First-principles data

compound & case & method & remark & infrared intensity per cell for polarization perpendicular to the surface [km/mol] \\
\hline
α-cristobalite SiO2(101) surface with 4.9 single silanol groups per nm² & band of the rock of CH3 bonded to N (the 2nd highest in wavenumber of 4 such; one mode per cell) at the reacting site after the step Hf-O-H* + SiH(NMe2)3 → Hf-O-SiH(NMe2)2* + HNMe2 (earlier: HfCl4 binds at O-H and loses Cl as HCl, then H2O replaces the grafted group's Cl with OH, releasing HCl (three times)), in-plane cell area of 1.6 nm² & r2SCAN+rVV10 & not checked against measurements; the product may have lower forms & 4.6 \\
adsorbate-free Si(001)-(2x1) & band of the Si-H stretch of SiH bonded to C and two Si (one mode per cell) at the reacting site after the step Si2H6(g) → Si2H5* + H* (at the two atoms of one dimer (bare Si and bare C)), in-plane cell area of 2.4 nm² & r2SCAN+rVV10 & not checked against measurements; the product may have lower forms & 4.8 \\
β-Si3N4(0001) with 6.0 NH2 and 6.0 NH per nm² & band of the rock of CH3 bonded to N (the 2nd highest in wavenumber of 3 such; 2 modes per cell) at the reacting site before the step N-Hf(NH2)(NMe2)2* + NH3 → N-Hf(NH2)2(NMe2)* + HNMe2 (earlier: Hf(NMe2)4 binds at N-H and loses NMe2 as HNMe2, then NH3 replaces the grafted group's NMe2 with NH2, releasing HNMe2), 1.5 nm² cell & PBEsol & not checked against measurements & 3.1 \\
amorphous InGaZnO4 with 6.9 OH per nm² & band of the bend of OH bonded to Ga and In (mixed with the bend of OH bonded to two Zn; the 3rd highest in wavenumber of 4 such; one mode per cell) at the reacting site after the step O-H* + O-WF5* → (O)2WF4* + HF (earlier: WF6 binds at O-H and loses F as HF), 1.2 nm² cell & PBEsol & not checked against measurements; one small patch, and a learned potential made the glass; the product may have lower forms & 1.2 \\
Ru(0001) with no preadsorbed species & band of the twist of CH2 bonded to C and S (mixed with the rock of CH3 bonded to C; one mode per cell) at the reacting site after the step EtSH → SEt* + H* (EtSH dissociates at a bond to H), in-plane cell area of 1.0 nm² & rev-vdW-DF2 & not checked against measurements; the product may have lower forms & 0.1 \\
clean (0001) face of α-phase Al2O3 & band of the Al-O stretch of O bonded to three Al and Hf (mixed with the antisymmetric Al-O stretch of O bonded to three Al and Hf; Hf-O stretch of O bonded to three Al and Hf; one mode per cell) at the reacting site after the step HfCl4 → HfCl3* + Cl*, in-plane cell area of 1.4 nm² & r2SCAN+rVV10 & not checked against measurements; other bonds also changed, which the equation doesn't show; the product may have lower forms & 75 \\